DFT results

monoclinic Ta7V7MoPoO40 (Cm, no. 8) by r²SCANh -> computed bandgap 3.31 eV
orthorhombic RbMgF3 (Cmcm, no. 63) by HSE06 hybrid DFT -> computed bandgap 8.67 eV
K4O(SO4) (P21/m) by HSE06 hybrid DFT -> computed bandgap 2.96 eV
tetragonal Cu2SO4 (I41/a, no. 88) by r²SCAN+U+rVV10 -> computed bandgap 2.77 eV
monoclinic Ba12LaLu22AgO48 (Pm, no. 6) by HSE06 hybrid DFT -> computed bandgap 1.64 eV
monoclinic TlCa15ScSi7O32 (Pm, no. 6) by PBE0 -> computed bandgap 5.25 eV
Be20PoS19 (I-4) by G0W0 with spin-orbit coupling -> computed bandgap 3.83 eV
triclinic Ni7Ti9O24 (P1, no. 1) by r²SCAN+U -> computed bandgap 0.57 eV
orthorhombic FeNi2 (Cmcm, no. 63) by r2SCAN meta-GGA -> computed bandgap 0.00 eV
tetragonal Np4Zr5C5N4 (I4/mmm, no. 139) by r2SCAN meta-GGA -> computed bandgap 0.00 eV
triclinic MoTe6O6F30 (P-1, no. 2) by G0W0 with spin-orbit coupling -> computed bandgap 5.38 eV
Dy2O3 (Ia-3) by HSE06 hybrid DFT (remark: 4f levels left out) -> computed bandgap 5.48 eV; vs measured: band gap 4.9 eV
orthorhombic TaAgAl (Cmme, no. 67) by r2SCAN meta-GGA -> computed bandgap 0.00 eV
orthorhombic SrAl2S4 (Cccm, no. 66) by HSEsol -> computed bandgap 4.85 eV
monoclinic CaLaAlGeN4 (P21, no. 4) by HSE06 hybrid DFT -> computed bandgap 4.07 eV
Sb16S3F42 (P1) by HSE06 hybrid DFT -> computed bandgap 4.02 eV
SnIrTe (P21/c) by HSE06 hybrid DFT -> computed bandgap 0.43 eV
monoclinic In2Zr5Te8 (C2/m, no. 12) by HSE06 hybrid DFT -> computed bandgap 0.00 eV
monoclinic Ba11Sb4Te5 (Cc, no. 9) by HSE06 hybrid DFT -> computed bandgap 1.75 eV
orthorhombic Ta3Fe4AlSb2 (Imm2, no. 44) by HSE06 hybrid DFT -> computed bandgap 1.12 eV
orthorhombic La2BeO4 (Pnma, no. 62) by HSE06 hybrid DFT -> computed bandgap 4.40 eV
orthorhombic KCuO2 (Cmcm, no. 63) by HSE06 hybrid DFT -> computed bandgap 2.98 eV
cubic Sr2CoTaO6 (Fm-3m, no. 225) by HSE06 hybrid DFT -> computed bandgap 3.99 eV
tetragonal SiTe2 (I-42d, no. 122) by DD-RSH-CAM with spin-orbit coupling -> computed bandgap 1.51 eV